Simulation summary

Sn5Te7 [#12]
functional: r²SCAN+rVV10
remark: with most of the surface rearranged
elongation of the Wulff shape: 1.28
particle flatness (Wulff model): 1.237
area fraction of the dominant facet family in the Wulff shape: 25 %
area-weighted mean surface energy from the Wulff construction: 0.32 J/m2
5 nm particle formation energy: -0.117 eV atom⁻¹
equilibrium crystal shape (ECS) sphericity Ψ: 0.92

Mn3CoB4 [Pm]
functional: r2SCAN meta-GGA
elongation of the Wulff shape: 1.06
particle flatness (Wulff model): 1.09
area fraction of the dominant facet family in the Wulff shape: 36 %
area-weighted mean surface energy from the Wulff construction: 2.36 J/m2
5 nm particle formation energy: -0.227 eV atom⁻¹
equilibrium crystal shape (ECS) sphericity Ψ: 0.92

Sr2NiUO6 [P21/c]
functional: r²SCAN+U
elongation of the Wulff shape: 1.04
particle flatness (Wulff model): 1.02
area fraction of the dominant facet family in the Wulff shape: 25 %
area-weighted mean surface energy from the Wulff construction: 1.06 J/m2
5 nm particle formation energy: -2.906 eV atom⁻¹
equilibrium crystal shape (ECS) sphericity Ψ: 0.94

Nb2W5 [R-3m]
functional: r2SCAN meta-GGA
elongation of the Wulff shape: 1.01
particle flatness (Wulff model): 1
area fraction of the dominant facet family in the Wulff shape: 35.7 %
area-weighted mean surface energy from the Wulff construction: 3.33 J/m2
5 nm particle formation energy: 0.374 eV atom⁻¹
equilibrium crystal shape (ECS) sphericity Ψ: 0.95

ZrNbN2 [#123]
functional: r2SCAN meta-GGA
elongation of the Wulff shape: 1.09
particle flatness (Wulff model): 1
area-weighted mean surface energy from the Wulff construction: 1.41 J/m2
5 nm particle formation energy: -1.361 eV atom⁻¹
{001} Wulff area fraction: 31.5 %

Na2HgPb [#63]
functional: r²SCAN+rVV10
elongation of the Wulff shape: 1
particle flatness (Wulff model): 1.168
area fraction of the dominant facet family in the Wulff shape: 26 %
area-weighted mean surface energy from the Wulff construction: 0.45 J/m2
5 nm particle formation energy: -0.123 eV atom⁻¹
equilibrium crystal shape (ECS) sphericity Ψ: 0.94

Nb2S [#12]
functional: r2SCAN meta-GGA
elongation of the Wulff shape: 1.56
particle flatness (Wulff model): 1.2
area fraction of the dominant facet family in the Wulff shape: 37 %
area-weighted mean surface energy from the Wulff construction: 1.213 J/m2
5 nm particle formation energy: -0.595 eV atom⁻¹
equilibrium crystal shape (ECS) sphericity Ψ: 0.86

LaTh3S4 [#12]
functional: r2SCAN meta-GGA
elongation of the Wulff shape: 1
particle flatness (Wulff model): 1.011
area-weighted mean surface energy from the Wulff construction: 0.83 J/m2
5 nm particle formation energy: -1.947 eV atom⁻¹
equilibrium crystal shape (ECS) sphericity Ψ: 0.81